crystal; system; method; remark; change in adsorption energy from the clean surface (positive if weaker) [eV]
NH2(ads) on Si-terminated t-MoSi2(112) with preadsorbed Si (16.9 nm⁻²); simulation cell of 1.24 nm² in the surface plane; r2SCAN+rVV10//rev-vdW-DF2; "the same calculation in rev-vdW-DF2 missed its lab check on clean surfaces; the surface itself rearranges; the layer rearranges into a lower form than its reference"; -0.12
atomic I adsorbed on Ir(111) precovered with 1.9 (EtCp) per nm²; 1.61 nm² cell; RPBE//rev-vdW-DF2; "the same calculation in rev-vdW-DF2 missed its lab check on clean surfaces; the clean surface's cell may differ in width"; 0.36
CHOH on (CH3)3CN-precovered Mo(321) (3.0 (CH3)3CN/nm²); simulation cell of 1.67 nm² in the surface plane; RPBE//rev-vdW-DF2; "the same calculation in rev-vdW-DF2 missed its lab check on clean surfaces; the layer rearranges into a lower form than its reference; the search may have missed a lower arrangement of the layer; the clean surface's cell may differ in width"; 0.49
Ti(C6H6)2 adsorbate on the Si termination of TiSi2(111) (C54 structure) with an existing hydrogen adlayer of 13.2 atoms nm⁻²; simulation cell of 1.82 nm² in the surface plane; rev-vdW-DF2; "this method missed its lab check on clean surfaces; the surface itself rearranges; the layer rearranges into a lower form than its reference; the layer has a lower arrangement that the search missed; the search may have missed a lower arrangement of the layer; may include a further rebuilding of the surface; it binds differently on the clean surface"; 0.28
RhCl(PF3)2 on CH3-precovered Rh(211) (7.9 CH3/nm²); simulation cell of 1.78 nm² in the surface plane; RPBE//rev-vdW-DF2; "the same calculation in rev-vdW-DF2 missed its lab check on clean surfaces; the layer rearranges into a higher form than its reference, and a lower one may exist; a pose with a barely broken bond is lower; an adsorbed state may be short-lived; a bond is so stretched that an adsorbate may be little more than its pieces; it may split as it lands; the search may have missed a lower arrangement of the layer"; 4.83
adsorbed HI on Al-terminated RuAl(100) carrying 5.6 pre-adsorbed I per nm²; simulation cell of 1.07 nm² in the surface plane; r2SCAN+rVV10//rev-vdW-DF2; "the same calculation in rev-vdW-DF2 missed its lab check on clean surfaces; an adsorbed state may be short-lived; it binds differently on the clean surface"; -0.18
SiH3N(CH3)2 on Si-terminated TaSi2(10-12) with 7.9 preadsorbed CH3 per nm²; simulation cell of 1.53 nm² in the surface plane; rev-vdW-DF2; "this method missed its lab check on clean surfaces; the surface itself rearranges; an adsorbed state may be short-lived; it may split as it lands; the layer has a lower arrangement that the search missed; it binds differently on the clean surface"; 1.18
CH3 adsorbed on Al-terminated θ-CuAl2(001) precovered with 1.1 iPr-amd per nm²; 1.83 nm² cell, iPr-amd: N,N'-diisopropylacetamidinate; r2SCAN+rVV10//rev-vdW-DF2; "the same calculation in rev-vdW-DF2 missed its lab check on clean surfaces; the clean surface's cell may differ in width"; -0.04
SiH3CH3* on Si-precovered Ni-terminated δ-Ni2Si(100) (cell axes ordered b < a < c, 13.4 Si per nm²); simulation cell of 1.05 nm² in the surface plane; RPBE//rev-vdW-DF2; "the same calculation in rev-vdW-DF2 missed its lab check on clean surfaces; it may split as it lands; it binds differently on the clean surface"; 1.24
AlI3 adsorbed on the mixed aluminum/cobalt-terminated (110) face of CoAl already covered with 6.6 chlorine atoms per square nanometer; simulation cell of 0.91 nm² in the surface plane; rev-vdW-DF2; "this method missed its lab check on clean surfaces; the layer rearranges into a higher form than its reference, and a lower one may exist; an adsorbate has partly split; it may split as it lands; a ligand has nearly left the adsorbed molecule"; 1.97
adsorbed Si2H6 on Si-terminated NbSi2(10-12) carrying 9.1 pre-adsorbed Cl per nm²; simulation cell of 1.53 nm² in the surface plane; RPBE//rev-vdW-DF2; "the same calculation in rev-vdW-DF2 missed its lab check on clean surfaces; the surface itself rearranges; the layer rearranges into a lower form than its reference; an adsorbed state may be short-lived; it may split as it lands; the layer has a lower arrangement that the search missed; the search may have missed a lower arrangement of the layer; may include a further rebuilding of the surface; it binds differently on the clean surface"; 0.35
HCO adsorbed on Ru(0001) precovered with 0.6 cymene per nm²; 1.59 nm² cell, cymene: p-cymene; rev-vdW-DF2; "this method missed its lab check on clean surfaces; an adsorbed state may be short-lived; the clean surface's cell may differ in width"; 0.04
Si3H8 on the Si-terminated RhSi(011) surface (MnP type, axes b < a < c) with a precoverage of 8.8 Cl per nm²; simulation cell of 1.58 nm² in the surface plane; optB88-vdW//rev-vdW-DF2; "the same calculation in rev-vdW-DF2 missed its lab check on clean surfaces; an adsorbed state may be short-lived; it may split as it lands"; 0.32
SiH3SiHSiH3 adsorbed on Ru/Si-terminated CsCl-type RuSi(110) precovered with 6.2 CO per nm²; simulation cell of 0.97 nm² in the surface plane; rev-vdW-DF2; "this method missed its lab check on clean surfaces; an adsorbed state may be short-lived; a bond is so stretched that an adsorbate may be little more than its pieces"; 2.16
SiH3N(CH3)2 adsorbed on Ni/Si-terminated NiSi(111) precovered with 1.9 acac per nm²; 1.54 nm² cell, acac: acetylacetonate; optB88-vdW//rev-vdW-DF2; "the same calculation in rev-vdW-DF2 missed its lab check on clean surfaces; an adsorbed state may be short-lived; it may split as it lands; the clean surface's cell may differ in width; it binds differently on the clean surface"; 0.61
adsorbed H2 on Si-terminated NiSi2(111) carrying 13.0 pre-adsorbed Ni per nm²; simulation cell of 1.15 nm² in the surface plane; rev-vdW-DF2; "this method missed its lab check on clean surfaces; it binds differently on the clean surface"; -0.46
SiH3 on EtCp-precovered (1.9 nm⁻²) Co/Si-terminated CoSi(100); simulation cell of 1.56 nm² in the surface plane; RPBE//rev-vdW-DF2; "the same calculation in rev-vdW-DF2 missed its lab check on clean surfaces; the clean surface's cell may differ in width"; 0.06
SiH3Cl/CoSi2(111) (Si-terminated) with 4.0 Cp/nm² preadsorbed; simulation cell of 1.49 nm² in the surface plane; RPBE//rev-vdW-DF2; "the same calculation in rev-vdW-DF2 missed its lab check on clean surfaces; the layer has a lower arrangement that the search missed; the clean surface's cell may differ in width"; 0.07
adsorbed MoF5 on Si-terminated Mo3Si(110) carrying 7.4 pre-adsorbed Cl per nm²; simulation cell of 1.35 nm² in the surface plane; rev-vdW-DF2; "this method missed its lab check on clean surfaces; the layer rearranges into a higher form than its reference, and a lower one may exist; it may split as it lands; an adsorbed state may be short-lived"; 1.69
Ni(CH2CHCH2)2 adsorbed on Al/Ni-terminated NiAl(110) precovered with 5.3 C2H5 per nm²; 0.94 nm² cell; optB88-vdW//rev-vdW-DF2; "the same calculation in rev-vdW-DF2 missed its lab check on clean surfaces; the layer has a lower arrangement that the search missed; it binds differently on the clean surface"; 0.43
SiH3CH3 adsorbed on Si-terminated IrSi(011) (axes b < a < c) precovered with 2.5 CH2CHCH2 per nm²; simulation cell of 1.57 nm² in the surface plane; r2SCAN+rVV10//rev-vdW-DF2; "the same calculation in rev-vdW-DF2 missed its lab check on clean surfaces; it may split as it lands"; 0.18
AlH(CH3)2 adsorbed on Al-terminated Al3Ti(110) precovered with 17.1 Al per nm²; 1.4 nm² cell; optB88-vdW//rev-vdW-DF2; "the same calculation in rev-vdW-DF2 missed its lab check on clean surfaces; an adsorbed state may be short-lived"; 0.19